According to r2SCAN+U, Sr6MnIn(BO3)6 (P-1) has a ⟨V_Bader⟩(Sr) of 16.2 Å3, a ⟨V_Bader⟩(Mn) of 7.8 Å3, a ⟨V_Bader⟩(In) of 11.5 Å3, a ⟨V_Bader⟩(B) of 1.5 Å3 and a ⟨V_Bader⟩(O) of 14.5 Å3.
At the r2SCAN level, monoclinic Sr5Ge2N6 (No. 15) shows a ⟨V_Bader⟩(Sr) of 18.6 Å3, a ⟨V_Bader⟩(Ge) of 9.8 Å3 and a ⟨V_Bader⟩(N) of 19.1 Å3.